Calculated properties

At the r²SCAN level, Ta9Cu (Cmmm) shows a first-shell Ta bond distance (max.) of 3.352 angstrom. According to PET-OMat-S+D3(BJ) (machine-learned potential), C₆H₁₅N₃O₇ (No. 4) (external pressure of 1.5 GPa) has a frequency of the lowest Γ-point optical mode (negative values denote imaginary frequencies) of 57.60 cm⁻¹.